{"compound": "Ag2NbVS4", "space_group": "P-6m2, hexagonal", "method": "r2SCAN", "remark": "With all its spins parallel, the crystal lies 66 meV per spin above this order in r2SCAN, which is far less than in the model. So its spins don't follow the model, and none of these values can be relied on", "mean spins with what they induce (V) [μB]": 0.93}